Calculated properties

formula; space group; measured; method; remark; formation energy per atom [eV per atom]
ZrCuNi3Ga; R3m; -; r²SCAN+rVV10; -; -0.36
Ca3Zn3BiSb2H3; R3; -; LAK; doubtful: it includes the strain energy of another functional's geometry; -0.51
BaSrAu4Ag2Zn4; C2/m; -; DFT-LDA; doubtful: it includes the strain energy of another functional's geometry; -0.38
Ni3Sn; P6_3/mmc; formation enthalpy = -24.6 kcal/mol (MgCd3 type, 298 K); DFT-LDA; -; -0.15
Pd4Pt2Ge3; Amm2; -; BEEF-vdW; -; -0.48
HfSi5C6; R3; -; RPA@r²SCAN; -; -0.22
CdI3; C2; -; HSE06 hybrid DFT; doubtful: it relaxed to a cell whose proportions differ from the given one's by over 8%; -0.66
CuScAl4O8; R3m; -; HSE06 hybrid DFT; -; -2.84
Ca2Mg3Pd2; C2/m; -; HSE06 hybrid DFT; -; -0.59
Pb3GeO4; I4mm; -; HSE06 hybrid DFT; -; -1.04
Sn2Bi2Te5; Cm; -; DFT-LDA; doubtful: it includes the strain energy of another functional's geometry; -0.17
Zn3CdO2S2; C2; -; r²SCAN+D3(BJ); -; -1.20
CoPt3Si8; Pm-3m; -; GGA-PBEsol; -; -0.54
Cr2Ru5Ir; I4/mmm; -; r2SCAN meta-GGA; "not the ground state; doubtful"; 0.11
Mg3Cd2Se5; R-3m; -; HSE06 hybrid DFT; -; -1.07
AlRuGa; Pmmm; -; r2SCAN meta-GGA; -; -0.46
Al6As5Sb; P-4m2; -; PET-OMat-S (machine-learned potential); -; -0.41
Sr2CuO2F2; I4/mmm; -; GGA-PBEsol; -; -2.69
Sc2ZrN3; Immm; -; r²SCAN+SOC; -; -2.16
NaGaTe2; P-4m2; -; HSE06 hybrid DFT; -; -0.65
ScTiSi; P4/nmm; -; HSE06 hybrid DFT; doubtful: it includes the strain energy of another functional's geometry; -0.76
TlVBr6; C2/m; -; rev-vdW-DF2; -; -0.96
HgPb3S3Se; Pmmm; -; r²SCAN+rVV10; doubtful: it includes the strain energy of another functional's geometry; -0.53
BiIn2SbTe6; Cm; -; rVV10; -; -0.20
CuHg2GaTe3S; Cm; -; PET-OMat-S (machine-learned potential); -; -0.23
TiGeSi; C2/m; -; GGA-PBEsol; -; -0.41
MoRu; P2_1/m; -; DFT-LDA; doubtful: it includes the strain energy of another functional's geometry; 0.17
TiCu2; Cmcm; -; r2SCAN meta-GGA; -; -0.12
La4Pd2Zn2BC; I4/mmm; -; HSE06 hybrid DFT; -; -0.34
TiNbZr4Zn6; I4/mmm; -; rVV10; doubtful: it includes the strain energy of another functional's geometry; -0.19
W3Te2S4; P1; -; rVV10; -; -0.58
Pt7Cu; Fm-3m; -; MS2; doubtful: it includes the strain energy of another functional's geometry; -0.07